[GAM] K2CsOBr (space group P4/mmm) (remark: doubtful: the gap is so narrow that the bands may be inverted): hole conductivity effective mass (directional harmonic mean) = 0.760 m_e
[r2SCAN+SOC] TaW₃ (space group Immm), (001) in-plane biaxial strain of +1%: mean atomic volume = 16.5 A^3/atom
[HSE] KNa₂Au₃SbP (space group R3m): mean atomic volume = 25.4 A^3/atom
[HSE] ordered Ga₀.₆Al₀.₄As₀.₂Sb₀.₈ (space group Imm2): calculated energy gap = 0.97 eV